Calculated properties

Calculations on the gas-phase dissociation GeH3I⁻ → GeH3⁻ + I with ωB97M-V//ωB97X-D3(BJ) (remark: not checked against measurements) yield a dissociation energy (T = 0 K) of 1.82 eV.